Computed values

Q: What does rev-vdW-DF2 give for the elementary step cyclo[CH(CH2CH3)CH2CH2CH2CH2CH2]* → cyclo[C(CH2CH3)CH2CH2CH2CH2CH2]* + H* on the Ru(0001) surface (remark: not checked against measurements)?
A: The ΔE_rxn (species adsorbed separately) is 0.09 eV.

Task: estimate the r2SCAN+rVV10//rev-vdW-DF2 result for the reaction NH3* + I* → NH2* + HI* on the Co/Si-terminated CoSi(100) surface (remark: not checked against measurements; the energy of spin polarization is rev-vdW-DF2's; the slab's lower magnetic state isn't used).
Answer: ΔE_rxn (species adsorbed separately) 1.17 eV

Q: What does optB88-vdW//rev-vdW-DF2 give for BF3* dissociation to BF2* + F* at the (111) surface of molybdenum (remark: not checked against measurements)?
A: The ΔE_rxn (species adsorbed separately) is 0.18 eV.

Q: What does HSE06-D3(BJ)//r2SCAN+rVV10 give for the reaction O-H* + Ru(EtCp)2 → O-Ru(EtCp)* + EtCpH (Ru(EtCp)2 = bis(ethylcyclopentadienyl)ruthenium) at a full inhibitor layer of aniline (bound by aniline + OH* → C6H6N* + H2O; 3.9 per nm²), less one molecule per cell, on amorphous Ta2O5 with 4.7 OH per nm² (1.27 nm² cell) (remark: not checked against measurements; one patch of a glass that a learned potential made; the slab has a lower form)?
A: The reaction energy to the adsorbed products, relative to the separated reactants is 0.56 eV and the reaction energy from the separated reactants to the separated products is 2.24 eV.